Computed values

DFT-PBEsol gives O6ReW [P4/mmm] (at 9 gigapascals) a density of states at the Fermi level of 0.159 states/eV per atom.

RPBE gives cubic perovskite NbO3Sr a density of states at the Fermi level of 0.237 states/eV per atom.